DFT results

r²SCAN+rVV10 with HSE06 band edges predicts that tetragonal potassium tetrachloropalladate(II) (001) on a cubic potassium chloride (100) substrate has a valence offset (film less substrate) of 0.898 eV and a conduction offset (film less substrate) of -2.65 eV.
r²SCAN+rVV10 with HSE06 band edges predicts that orthorhombic RuAl2(001) on a monoclinic yttrium orthosilicate (11-1) substrate has a valence offset (film less substrate) of 4.29 eV and a conduction offset (film less substrate) of -1.67 eV.
r²SCAN+rVV10 with HSE06 band edges gives Fm-3m Mg2Si(110) on I-42d CuInS2(110) a valence offset (film less substrate) of 0.852 eV and a conduction offset (film less substrate) of 0.202 eV.
r²SCAN+rVV10 with HSE06 band edges predicts that cubic calcium fluoride (110) on a cubic ceria(110) substrate, fit 2 has a valence offset (film less substrate) of -2.58 eV and a conduction offset (film less substrate) of 3.43 eV.
r²SCAN+rVV10 with HSE06 band edges predicts that P2/c InNbO4(010) on Fm-3m LiCl(100) has a valence offset (film less substrate) of 0.0921 eV and a conduction offset (film less substrate) of -2.93 eV.
r²SCAN+rVV10 with HSE06 band edges gives orthorhombic indium monosulfide (100) on a cubic barium stannate (100) substrate a valence offset (film less substrate) of 1.38 eV and a conduction offset (film less substrate) of 0.687 eV.
r²SCAN+rVV10 with HSE06 band edges predicts that silicon carbide (100) (F-43m) on a tetragonal Cu2CdSiTe4(001) substrate has a valence offset (film less substrate) of -0.758 eV and a conduction offset (film less substrate) of 0.326 eV.
r²SCAN+rVV10 with HSE06 band edges predicts that P-3m1 SrZn2As2(0001) on P-3m1 ZrS2(0001) has a valence offset (film less substrate) of 1.46 eV and a conduction offset (film less substrate) of 0.877 eV.
r²SCAN+rVV10 with HSE06 band edges gives cubic magnesium germanide (110) on a cubic zinc telluride (110) substrate a valence offset (film less substrate) of 1.02 eV and a conduction offset (film less substrate) of -0.594 eV.
r²SCAN+rVV10 with HSE06 band edges gives cubic strontium sulfide (100) on a monoclinic lanthanum oxyorthosilicate (010) substrate a valence offset (film less substrate) of 1.91 eV and a conduction offset (film less substrate) of -0.920 eV.
r²SCAN+rVV10 with HSE06 band edges predicts that tetragonal AgYTe2(001) on a monoclinic titanium trisulfide (001) substrate has a valence offset (film less substrate) of 0.769 eV and a conduction offset (film less substrate) of 1.12 eV.
r²SCAN+rVV10 with HSE06 band edges gives hexagonal BaTiSi3O9(0001) on a trigonal BaMg2Sb2(0001) substrate a valence offset (film less substrate) of -3.99 eV and a conduction offset (film less substrate) of -0.0868 eV.
r²SCAN+rVV10 with HSE06 band edges gives tetragonal calcium chromate (101) on a cubic gallium antimonide (110) substrate a valence offset (film less substrate) of -3.00 eV and a conduction offset (film less substrate) of -0.0506 eV.
r²SCAN+rVV10 with HSE06 band edges predicts that orthorhombic AlInN2(110) [wurtzite (10-10)] on a rhombohedral strontium nitride bromide (0001) substrate has a valence offset (film less substrate) of 0.167 eV and a conduction offset (film less substrate) of -0.196 eV.
r²SCAN+rVV10 with HSE06 band edges predicts that cubic lead selenide (100) on a cubic zinc telluride (100) substrate, fit 2 has a valence offset (film less substrate) of -0.00166 eV and a conduction offset (film less substrate) of -1.72 eV.
r²SCAN+rVV10 with HSE06 band edges predicts that cubic lithium iodide (110) on a tetragonal copper indium diselenide (110) substrate has a valence offset (film less substrate) of -1.08 eV and a conduction offset (film less substrate) of 3.14 eV.